First-principles data

Tl2Nb3Br9 (C2/m)
functional: r2SCAN+rVV10
elastic stiffness constant C44: 4.3 GPa
elastic stiffness constant C55: 6.9 GPa
elastic stiffness constant C66: 14.1 GPa
elastic stiffness constant C15: 1.8 GPa
elastic stiffness constant C25: -1.7 GPa
elastic stiffness constant C35: 1.4 GPa

Ti4V4Mo3 (C2/m)
functional: r2SCAN meta-GGA
elastic stiffness constant C44: 76.9 GPa
elastic stiffness constant C55: 53.5 GPa
elastic stiffness constant C66: 46.1 GPa
elastic stiffness constant C15: 1.8 GPa
elastic stiffness constant C25: -5.0 GPa
elastic stiffness constant C35: 0.4 GPa

Pb4O2(SO4)(OH)2 (P-1)
functional: r2SCAN+rVV10
elastic stiffness constant C11: 45.1 GPa
elastic stiffness constant C12: 32.0 GPa
elastic stiffness constant C13: 15.5 GPa
elastic stiffness constant C22: 62.2 GPa
elastic stiffness constant C23: 22.6 GPa
elastic stiffness constant C33: 77.8 GPa

C2H5CuO4P (P21/c)
functional: r2SCAN+rVV10
elastic stiffness constant C44: 14.4 GPa
elastic stiffness constant C55: 5.0 GPa
elastic stiffness constant C66: 7.3 GPa
elastic stiffness constant C15: 4.1 GPa
elastic stiffness constant C25: -0.8 GPa
elastic stiffness constant C35: -0.3 GPa

Hf3Co2Si3 (Cmcm)
functional: r2SCAN meta-GGA
elastic stiffness constant C44: 105 GPa
elastic stiffness constant C55: 125 GPa
elastic stiffness constant C66: 136 GPa

Sr2IrAgAl4 (Amm2)
functional: r2SCAN meta-GGA
elastic stiffness constant C44: 22.6 GPa
elastic stiffness constant C55: 26.8 GPa
elastic stiffness constant C66: 60.0 GPa

Sc12C5O (C2/m)
functional: r2SCAN meta-GGA
elastic stiffness constant C11: 215 GPa
elastic stiffness constant C12: 58.3 GPa
elastic stiffness constant C13: 22.5 GPa
elastic stiffness constant C22: 216 GPa
elastic stiffness constant C23: 22.6 GPa
elastic stiffness constant C33: 163 GPa

Sc6PSe3S2 (C2/m)
functional: r2SCAN meta-GGA
elastic stiffness constant C11: 162 GPa
elastic stiffness constant C12: 52.1 GPa
elastic stiffness constant C13: 61.6 GPa
elastic stiffness constant C22: 160 GPa
elastic stiffness constant C23: 64.1 GPa
elastic stiffness constant C33: 155 GPa

C10H12Cl2CuN4O2 (P-1)
functional: r2SCAN+rVV10
elastic stiffness constant C44: 15.6 GPa
elastic stiffness constant C55: 5.6 GPa
elastic stiffness constant C66: 6.9 GPa
elastic stiffness constant C14: 3.1 GPa
elastic stiffness constant C15: 0.0 GPa
elastic stiffness constant C16: 0.2 GPa

Co3Ir (Imm2)
functional: r2SCAN meta-GGA
elastic stiffness constant C11: 314 GPa
elastic stiffness constant C12: 123 GPa
elastic stiffness constant C13: 228 GPa
elastic stiffness constant C22: 434 GPa
elastic stiffness constant C23: 156 GPa
elastic stiffness constant C33: 396 GPa

La6SnAs2Te3 (C2/m)
functional: r2SCAN+rVV10
elastic stiffness constant C11: 139 GPa
elastic stiffness constant C12: 19.1 GPa
elastic stiffness constant C13: 24.3 GPa
elastic stiffness constant C22: 106 GPa
elastic stiffness constant C23: 60.0 GPa
elastic stiffness constant C33: 98.3 GPa

ZrPt2Cu (Pmmn)
functional: r2SCAN meta-GGA
elastic stiffness constant C11: 314 GPa
elastic stiffness constant C12: 116 GPa
elastic stiffness constant C13: 174 GPa
elastic stiffness constant C22: 365 GPa
elastic stiffness constant C23: 131 GPa
elastic stiffness constant C33: 303 GPa